Calculations on Ta$_2$Ru$_7$Co (space group P3m1) with HSEsol yield a net spin moment of 0.21 Bohr magnetons per atom.
With r2SCAN, we obtain for ZnTl$_3$AsSe$_4$ (space group P1) (+1% biaxial strain in the (001) plane) a volume of 29.6 Å3/atom.
With r2SCAN+SOC, we obtain for MnS (space group Fm$\bar{3}$m) (remark: not the ground state) an average DOS within approximately ±0.2 eV of the Fermi level of 0.342 states/eV per atom, a largest local spin magnetic moment μ$_{spin}$ of 4.300 μB and a largest single-atom μ$_{orb}$ (magnitude) of 0.003 μB. In experiments on it, the ordered moment is 5 μB (α, for Mn, 4.2 K).
Calculations on La$_4$PdPt$_3$Si$_4$ (space group P1) (P1 order) with PET-OMat-S (machine-learned potential) yield a ΔH$_f$ of -1.10 eV/atom.
Calculations on CaCuOSe (space group P4/nmm) with PBEsol+D3(BJ) yield an average DOS within approximately ±0.2 eV of the Fermi level of 0.810 states/eV per atom.
Calculations on Mn$_5$Ir$_4$ (space group I4/mmm) (at 12 GPa) with PBEsol+DMFT (remark: not the ground state) yield a long-time d-shell moment in the paramagnet (maximum over sites) of 1.549 μB, a largest equal-time local magnetic moment of any d shell of 2.481 μB and a quasiparticle mass renormalisation of 2.008.
Calculations on Al$_3$B$_4$P$_5$As$_2$ (space group Imm2) with PET-OMAD-S+D3(BJ) (machine-learned potential) yield a compression modulus of 119 GPa.
With PBEsol, we obtain for Nb$_3$Mo$_3$PbGe (space group R3) a compression modulus of 210 GPa.
With PBEsol+SOC, we obtain for Co$_5$Al (space group P4/mmm) a net spin moment of 1.21 Bohr magnetons per atom.
With PBEsol, we obtain for Hf$_3$V$_3$GeSi$_2$ (space group P$\bar{6}$2m) a softest optical mode frequency at q = 0 (negative if unstable) of 110.5 cm⁻¹.
With r2SCAN-L, we obtain for AgCuZn$_4$ (space group C2/m) (-4.5% biaxial strain in the (100) plane) a calculated band gap of 0.00 eV.
Calculations on SiSn (space group P3m1) with LDA yield a compression modulus of 66 GPa.
With MACE-MPA-0+D3(BJ) (machine-learned potential), we obtain for CdHgZn$_3$Se$_5$ (space group Imm2) (+3% biaxial strain in the (001) plane) an E$_{strained}$ − E$_{unstrained}$ of 6.237 meV atom⁻¹ and a mean in-plane normal stress in the tension-positive convention of 1.274 GPa.
Calculations on HgWO$_4$ (space group I4$_1$/a) with PBEsol yield a calculated band gap of 1.84 eV.
With HSE06, we obtain for ScAuTe$_2$ (space group R$\bar{3}$m) (on the lattice of ScInTe2) a calculated band gap of 0.00 eV.
Calculations on hexagonal La2O2S (space group P-3m1) (+4.5% biaxial strain in the (0001) plane) with MACE-MPA-0 (machine-learned potential) (remark: without LO-TO splitting) yield a top zone-centre optical mode of 407 cm⁻¹.